* NiCoSi4(11-20) surface (space group R-3m), 7.6 Å slab: PBE avg. NN distance rNN 2.321 Å, vertical distance between the film's topmost and bottommost nuclei 5.834 Å, closest atom–atom distance 2.293 Å
* Cu2NiSn(001) surface (space group Cmcm), 6.5 Å slab: PBE avg. NN distance rNN 2.606 Å, vertical distance between the film's topmost and bottommost nuclei 4.771 Å, closest atom–atom distance 2.576 Å